First-principles data

According to DFT-r2SCAN, ordered AgHg0.5Zn0.5F2 (#121) has a high-frequency dielectric constant of 4.12, a lowest optical phonon frequency at Γ of -57 cm⁻¹ and a highest optical phonon frequency for q → 0 including the nonanalytic term of 462 cm⁻¹.
According to DFT-HSE06, KAl23O34 (Amm2) has a high-frequency dielectric constant of 2.84, a lowest optical phonon frequency at Γ of 40 cm⁻¹ and a highest optical phonon frequency for q → 0 including the nonanalytic term of 1079 cm⁻¹.
At the HSE06, on the structure from r2SCAN level, Ag5F12H2 (#12) shows a high-frequency dielectric constant of 3.04.